Simulation summary

1. Ir(CH$_2$CHCH)* → Ir* + CH$_2$CHCH* on the Ir(111) surface: r²SCAN+rVV10//rev-vdW-DF2 (remark: the same calculation in rev-vdW-DF2 missed its lab check; the saddle has no imaginary mode on a rigid slab) energy barrier for the surface reaction from the adsorbed initial state 0.88 eV